{"formula": "V4Co3MgO12", "sg": "Im-3, cubic", "xc": "PBEsol", "remark": "doubtful", "ΔH_f [eV/atom]": -1.92}
{"formula": "In5AsSb4", "sg": "I-4, tetragonal", "xc": "r²SCAN", "volume per atom [A^3/atom]": 33.8}
{"formula": "Pb8PtCo", "sg": "C222, orthorhombic", "xc": "PBEsol", "volume per atom [A^3/atom]": 25.8}
{"formula": "Sn2AsP", "sg": "Amm2, orthorhombic", "xc": "PBEsol", "DOS within ~0.4 eV of E_F [states/eV per atom]": 0.312}